formula & space group & system & functional & work function φ [eV] \\
\hline
Mo3B2 & P4/mbm, no. 127 & (1 1 0) surface, top layer a half layer of B, then Mo & r²SCAN & 4.84 \\
Au4Ga & Cmmm & (110) surface, ending in Au over Au and Ga & r²SCAN & 4.75 \\
Zr5Ga3 & P63/mcm, no. 193 & (0001) surface, top layer Zr3Ga3, then 2 Zr & r²SCAN & 4.13 \\
Fe7SnN2 & P4/mmm, no. 123 & (0 0 1) surface, top layer N, then 2 Fe & r²SCAN & 4.29 \\
Y3ZrN4 & Cmmm, no. 65 & (0 1 0) surface, top layer N, then 2 Y & r²SCAN & 1.41 \\
Ca3Au2Bi2 & Cmmm, no. 65 & (0 1 0) surface, top layer Bi, then Ca & r²SCAN+rVV10 & 4.34 \\
SrMgGa3 & I-4m2 & (101) surface, ending in Sr over Ga & r²SCAN & 2.20 \\
Zn3Al5 & P4/mmm, no. 123 & (1 0 0) surface, top layer Zn (out of Zn2Al2), then ZnAl (out of ZnAl3), Zn2Al (out of Zn2Al2) and ZnAl3 & r²SCAN & 4.17 \\
Fe2Al & P-3m1 & (0001) surface, ending in Fe over Fe & r²SCAN & 3.96 \\
Ce4Tm11S22 & C2/m, no. 12 & (0 0 1) surface, top layer S, then S and Tm & r²SCAN & 3.59 \\
TbPt2Si & Pnma, no. 62 & (0 1 0) surface, top layer Pt, then Pt & r²SCAN & 4.56 \\
stannite Cu2CdGeSe4 & I-42m & (110) surface, ending in CdGeSe2 over Se & r²SCAN & 5.27 \\
TmFe4B & P6/mmm & (0001) surface, ending in TmFe2 over 3 Fe & r²SCAN & 4.48 \\
BaPd5 & P6/mmm & (0001) surface, ending in BaPd2 over 3 Pd & r²SCAN & 3.29 \\
YCrO4 & I41/amd, no. 141 & (1 0 1) surface, top layer Y, then 2 O & r²SCAN & 3.33 \\
Mo2MnB2 & P4/mbm & (100) surface, ending in half a plane of Mn over B & r²SCAN & 4.16 \\
ScPtGe & Pnma, no. 62 & (1 0 1) surface, top layer Sc2PtGe, then Pt & r²SCAN & 3.68 \\
Hf2MnFe3 & R-3m, no. 166 & (01-12) surface, top layer Hf, then 2 Fe & r²SCAN & 3.54 \\
HfTi2Pd4Sb4 & I-42m, no. 121 & (0 0 1) surface, top layer a half layer of Pd, then Sb & r²SCAN & 4.17 \\
Cu2SiSe3 & Cc, no. 9 & (0 0 1) surface, top layer a half layer of Se, then 2 Cu & r²SCAN & 5.85 \\
Ag3Sn & I4/mmm, no. 139 & (0 0 1) surface, top layer a half layer of AgSn, then 2 Ag & r²SCAN & 4.29 \\
Sc5Se6 & C2/m, no. 12 & (1 3 1) surface, top layer Sc5Se6, then Sc5Se6 & r²SCAN & 3.32 \\
hexagonal Laves phase MgIr2 & - & (0001) surface, top layer Ir, then Mg & r²SCAN & 3.80 \\
YbAu2Si2 & I4/mmm, no. 139 & (0 0 1) surface, top layer a half layer of Au, then Si & r²SCAN & 4.57 \\
Ba5Ag2 & C2/c, no. 15 & (1 1 0) surface, top layer Ba, then BaAg & r²SCAN & 2.30 \\
Ge5Te4Se & I4/mmm & (1110) surface, ending in 0.5 Ge (out of Ge5Te4Se) over Ge5Te4Se & r²SCAN+rVV10 & 4.60 \\
Ni3AuSi6 & R-3m, no. 166 & (0001) surface, top layer Si, then Ni & r²SCAN & 4.57 \\
Zr4AlC2 & Cmcm, no. 63 & (0 0 1) surface, top layer a half layer of ZrAl, then Zr & r²SCAN & 3.57 \\
LiBa2N & P42/nmc, no. 137 & (1 1 0) surface, top layer Ba, then N & r²SCAN+rVV10 & 2.16 \\
Rh2FeSb & I4/mmm, no. 139 & (1 0 1) surface, top layer Rh, then Fe & r²SCAN & 4.44 \\
Cu2GeTe3 & Imm2, no. 44 & (0 1 1) surface, top layer Cu, then Te & r²SCAN+rVV10 & 4.18 \\
Sr2YRh4Sn3 & P-4m2, no. 115 & (0 0 1) surface, top layer a half layer of Sr, then Rh & r²SCAN & 2.76 \\